DFT results

We ran r²SCAN+rVV10//rev-vdW-DF2 on CH3CCH2 adsorbed on Si-terminated C54-TiSi2(111) (remark: the same calculation in rev-vdW-DF2 missed its lab check) and found that its formation energy (reference species: CH4(g), H2(g)) is 2.56 eV.
We ran r²SCAN+rVV10//rev-vdW-DF2 on NH2 on F-precovered Ir(111) (13.6 F/nm²) (1.03 nm² cell) (remark: the same calculation in rev-vdW-DF2 missed its lab check on clean surfaces) and found that its formation energy (reference species: NH3(g), H2(g)) is -1.40 eV and its coverage-induced change in adsorption energy from the clean surface (positive if weaker) is -0.80 eV.
We ran rev-vdW-DF2 on CH3NHC on Ru(0001) (remark: this method missed its lab check) and found that its formation energy relative to CH4(g), NH3(g) and H2(g) is 1.14 eV.
When CCCC on Al/Sc-terminated Al3Sc(111) is calculated with r²SCAN+rVV10//rev-vdW-DF2 (remark: the same calculation in rev-vdW-DF2 missed its lab check), the formation energy (reference species: CH4(g), H2(g)) is 7.75 eV.
We ran DFT (r2SCAN) on interstitial F in amorphous In-Ga-Zn oxide (In:Ga:Zn = 1:4:1) (at a site where it rests at charge -1 as a fluoride ion, with F bonded to Ga at 1.98 Å, In at 2.20 Å, Ga at 2.32 Å, Fermi level at the conduction band minimum, against ½F2) (remark: a learned potential made the glass; not checked against measurements; one site in one model; includes a lasting rearrangement of the glass) and found that its energy required to form the defect in charge state -1 is -3.67 eV.
We ran optB88-vdW//rev-vdW-DF2 on incoming N atom adsorbed on Mo(110) with 23.2 B per nm² already on the surface (1.12 nm² cell) (remark: the same calculation in rev-vdW-DF2 missed its lab check on clean surfaces) and found that its formation energy (reference species: NH3(g), H2(g)) is -0.65 eV and its coverage-induced change in adsorption energy from the clean surface (positive if weaker) is 0.36 eV.
We ran HSE06 (relaxed in HSE06) on the molecular O2 interstitial defect in a-InGaZnO4 cooled at a rate of 3 K ps⁻¹ (at a site beside a void where it rests at charge 0 as a triplet O2 molecule, with O bonded to no metal, and O bonded to no metal, Fermi level at the conduction band minimum, against O2 gas) (remark: a learned potential made the glass; not checked against measurements, and a related check on crystals missed; without dispersion; one site in one model) and found that its energy required to form the defect in charge state 0 is 1.22 eV, its energy required to form the defect in charge state -1 is 0.75 eV and its energy required to form the defect in charge state -2 is -0.03 eV.
We ran DFT (r2SCAN) on N on O's site in amorphous In-Ga oxide (In:Ga = 1:5) (at an O site originally bonded to Ga at 1.87 Å, Ga at 1.94 Å, In at 2.16 Å, Fermi level at the conduction band minimum, against ½N2 and ½O2) (remark: a learned potential made the glass; not checked against measurements, and a related check on crystals missed; a single hole may be bound too weakly; one site in one model) and found that its energy required to form the defect in charge state 0 is 4.46 eV.